## NdPS (Pnma, no. 62)
r²SCAN results
remark: 4f levels left out
energy above hull (E_hull): 0.0 meV atom⁻¹
D_calc: 5.20 g/cm³

## Ta3SeI4Br3 (P3m1)
r²SCAN+rVV10 results
me* (DOS): 6.3 m₀
effective density of states in the conduction band at 300 K: 4e+20 per cm³
energy distance from the lowest conduction band to the next: 0.96 eV
mh*: 6.8 m₀
valence-band density-of-states effective mass: 14 m₀
NV (300 K): 1.3e+21 per cm³

## As2IrLa (Cmcm, no. 63)
r²SCAN results
per-atom electron population of the occupied As(4s) states: 1.6
centre of gravity of the occupied As 4s states with respect to the Fermi energy: -11.70 eV
per-atom electron population of the occupied As(4p) states: 3.4
centre of gravity of the occupied As 4p states with respect to the Fermi energy: -4.12 eV

## As3NaPd4 (Imm2, no. 44)
HSE results
calculated energy gap: 0.00 eV